First-principles data

Ti2V3Mn (R-3m) by MACE-MPA-0 (machine-learned potential) => bulk modulus 155 GPa
CdPtSn (F-43m) by PBEsol => bulk modulus 109 GPa
Hg3Sb2AsP3 (P31m) by rVV10 => bulk modulus 22 GPa
CsCuClI (Cmcm) by PBEsol => bulk modulus 19 GPa